First-principles data

At the DFT-r2SCAN level, the Zr-Nb-Ru compound Zr₂Nb₃Ru (space group P6₃/mmc) shows a unscreened plasma energy of free electrons of 3.25 eV, a least unscreened plasma energy over polarisations of 2.95 eV, a lowest plasmon of 18.33 eV, a plasmonic quality −ε1/ε2 at 633 nm of 0.30, a sunlight absorbed by an opaque piece of 36 % and a daylight through a 10 nm film of 18 %. According to DFT-r2SCAN, the Rh-Hf-Al compound Rh₂HfAl (space group P4/mmm) has a unscreened plasma energy of free electrons of 4.68 eV, a least unscreened plasma energy over polarisations of 2.33 eV, a lowest plasmon of 16.99 eV, a plasmonic quality −ε1/ε2 at 633 nm of 0.03, a sunlight absorbed by an opaque piece of 48 % and a daylight through a 10 nm film of 37 %. According to DFT-r2SCAN, Sc₃Ir₃Ge₂Si (space group P-62m) has a unscreened plasma energy of free electrons of 4.36 eV, a least unscreened plasma energy over polarisations of 1.64 eV, a lowest plasmon of 19.73 eV, a sunlight absorbed by an opaque piece of 46 %, a daylight through a 10 nm film of 34 % and a width of hyperbolic range of 0.48 eV. According to DFT-r2SCAN, the W-Mn-Pd compound WMnPd₆ (space group P4/mmm) has a unscreened plasma energy of free electrons of 2.69 eV, a least unscreened plasma energy over polarisations of 1.81 eV, a lowest plasmon of 8.83 eV, a sunlight absorbed by an opaque piece of 36 %, a daylight through a 10 nm film of 12 % and a width of hyperbolic range of 0.00 eV. At the DFT-r2SCAN level, Sc₆PdSi₂ (scandium palladium silicide) (space group P-62m) shows a unscreened plasma energy of free electrons of 2.05 eV, a least unscreened plasma energy over polarisations of 1.15 eV, a lowest plasmon of 14.26 eV, a sunlight absorbed by an opaque piece of 49 %, a daylight through a 10 nm film of 32 % and a width of hyperbolic range of 0.00 eV. At the DFT-r2SCAN level, the Ti-Rh-Pt-Cu compound TiRhPtCu (space group F-43m) shows a unscreened plasma energy of free electrons of 3.56 eV, a lowest plasmon of 23.55 eV, a sunlight absorbed by an opaque piece of 40 %, a daylight through a 10 nm film of 15 % and a mean interband ε2 from 800 to 2500 nm of 49. At the DFT-r2SCAN level, Ta₂VB₂ (tantalum vanadium boride) (space group P4/mbm) shows a unscreened plasma energy of free electrons of 4.29 eV, a least unscreened plasma energy over polarisations of 4.05 eV, a lowest plasmon of 23.14 eV, a sunlight absorbed by an opaque piece of 44 %, a daylight through a 10 nm film of 22 % and a width of hyperbolic range of 0.00 eV. According to DFT-r2SCAN, the Ti-Ta-Pb compound Ti₂TaPb (space group P4/mmm) has a unscreened plasma energy of free electrons of 3.89 eV, a least unscreened plasma energy over polarisations of 3.80 eV, a lowest plasmon of 17.14 eV, a sunlight absorbed by an opaque piece of 45 %, a daylight through a 10 nm film of 21 % and a width of hyperbolic range of 0.00 eV. At the DFT-r2SCAN level, the Ca-Sc-Sn compound Ca₃ScSn₁₂ (space group P4/mmm) shows a unscreened plasma energy of free electrons of 4.78 eV, a least unscreened plasma energy over polarisations of 4.58 eV, a lowest plasmon of 13.41 eV, a plasmonic quality −ε1/ε2 at 633 nm of 1.2, a sunlight absorbed by an opaque piece of 20 % and a daylight through a 10 nm film of 17 %. At the r²SCAN+rVV10 level, Cs₃Ag₂CaBr₉ (cesium silver calcium bromide) (space group P-3m1) shows a unscreened plasma energy of free electrons of 1.00 eV, a least unscreened plasma energy over polarisations of 0.67 eV, a lowest plasmon of 1.41 eV, a width of clear window above plasmon of 0.00 eV, a sunlight absorbed by an opaque piece of 76 % and a daylight through a 10 nm film of 92 %. According to DFT-r2SCAN, Y3Ag4Si4 (space group Immm) has a unscreened plasma energy of free electrons of 2.95 eV, a least unscreened plasma energy over polarisations of 2.08 eV, a lowest plasmon of 14.46 eV, a sunlight absorbed by an opaque piece of 51 %, a daylight through a 10 nm film of 24 % and a width of hyperbolic range of 0.00 eV. At the DFT-r2SCAN level, the Sr-Rh-Zn compound Sr₅Rh₂Zn₅ (space group C2/m) shows a unscreened plasma energy of free electrons of 3.02 eV, a least unscreened plasma energy over polarisations of 2.33 eV, a lowest plasmon of 9.96 eV, a plasmonic quality −ε1/ε2 at 633 nm of 0.38, a sunlight absorbed by an opaque piece of 40 % and a daylight through a 10 nm film of 36 %. At the DFT-r2SCAN level, the La-Y-Pd compound LaY₂Pd₂ (space group P4/mbm) shows a unscreened plasma energy of free electrons of 2.86 eV, a least unscreened plasma energy over polarisations of 2.66 eV, a lowest plasmon of 10.60 eV, a plasmonic quality −ε1/ε2 at 633 nm of 0.32, a sunlight absorbed by an opaque piece of 40 % and a daylight through a 10 nm film of 29 %. At the DFT-r2SCAN level, Mn2ZnGe (space group P4/mmm) shows a unscreened plasma energy of free electrons of 3.33 eV, a least unscreened plasma energy over polarisations of 2.97 eV, a lowest plasmon of 16.55 eV, a sunlight absorbed by an opaque piece of 46 %, a daylight through a 10 nm film of 26 % and a width of hyperbolic range of 0.00 eV. At the DFT-r2SCAN level, the Hf-In compound Hf₂In (space group P6₃/mmc) shows a unscreened plasma energy of free electrons of 3.90 eV, a least unscreened plasma energy over polarisations of 3.02 eV, a lowest plasmon of 14.99 eV, a sunlight absorbed by an opaque piece of 47 %, a daylight through a 10 nm film of 24 % and a width of hyperbolic range of 0.00 eV. At the DFT-r2SCAN level, DyNiB₄ (dysprosium nickel boride) (space group I4/mmm) shows a unscreened plasma energy of free electrons of 2.81 eV, a lowest plasmon of 19.74 eV, a sunlight absorbed by an opaque piece of 49 %, a daylight through a 10 nm film of 30 %, a width of hyperbolic range of 0.00 eV and a mean interband ε2 from 800 to 2500 nm of 29. According to DFT-r2SCAN, the La-Cu-Zn compound LaCu₄Zn (space group F-43m) has a unscreened plasma energy of free electrons of 4.22 eV, a lowest plasmon of 11.97 eV, a plasmonic quality −ε1/ε2 at 633 nm of 0.11, a sunlight absorbed by an opaque piece of 40 %, a daylight through a 10 nm film of 19 % and a mean interband ε2 from 800 to 2500 nm of 33. According to DFT-r2SCAN, the Cu-In-Sn compound Cu₂InSn (space group Amm2) has a unscreened plasma energy of free electrons of 8.33 eV, a least unscreened plasma energy over polarisations of 7.29 eV, a lowest plasmon of 12.57 eV, a plasmonic quality −ε1/ε2 at 633 nm of 0.78, a sunlight absorbed by an opaque piece of 21 % and a daylight through a 10 nm film of 16 %. According to DFT-r2SCAN, the Y-Pd-Ga compound Y₃Pd₃Ga₈ (space group C2/m) has a unscreened plasma energy of free electrons of 3.41 eV, a least unscreened plasma energy over polarisations of 2.62 eV, a lowest plasmon of 14.29 eV, a plasmonic quality −ε1/ε2 at 633 nm of 0.21, a sunlight absorbed by an opaque piece of 39 % and a daylight through a 10 nm film of 21 %. At the DFT-r2SCAN level, HfTi₃C₂S₂ (space group P3m1) shows a unscreened plasma energy of free electrons of 2.67 eV, a least unscreened plasma energy over polarisations of 2.18 eV, a lowest plasmon of 9.29 eV, a sunlight absorbed by an opaque piece of 48 %, a daylight through a 10 nm film of 38 % and a width of hyperbolic range of 0.00 eV. According to DFT-r2SCAN, the Sr-Pt-Ag compound Sr₃Pt₇Ag₂ (space group R-3m) has a unscreened plasma energy of free electrons of 3.35 eV, a least unscreened plasma energy over polarisations of 2.56 eV, a plasmonic quality −ε1/ε2 at 633 nm of 0.33, a sunlight absorbed by an opaque piece of 41 %, a daylight through a 10 nm film of 24 % and a width of hyperbolic range of 0.00 eV. At the DFT-r2SCAN level, KCaReH₉ (potassium calcium rhenium hydride) (space group Pnma) shows a unscreened plasma energy of free electrons of 1.04 eV, a least unscreened plasma energy over polarisations of 0.60 eV, a lowest plasmon of 0.52 eV, a width of clear window above plasmon of 0.00 eV, a sunlight absorbed by an opaque piece of 79 % and a daylight through a 10 nm film of 73 %. According to DFT-r2SCAN, the Sc-Ir-Cu compound Sc₂IrCu (space group P4/mmm) has a unscreened plasma energy of free electrons of 5.07 eV, a least unscreened plasma energy over polarisations of 4.61 eV, a lowest plasmon of 12.96 eV, a plasmonic quality −ε1/ε2 at 633 nm of 0.31, a sunlight absorbed by an opaque piece of 43 % and a daylight through a 10 nm film of 43 %. According to DFT-r2SCAN, the Ba-Cu-Au compound Ba₂CuAu₂ (space group C2/m) has a unscreened plasma energy of free electrons of 2.87 eV, a least unscreened plasma energy over polarisations of 2.51 eV, a lowest plasmon of 7.65 eV, a plasmonic quality −ε1/ε2 at 633 nm of 0.45, a sunlight absorbed by an opaque piece of 46 % and a daylight through a 10 nm film of 43 %.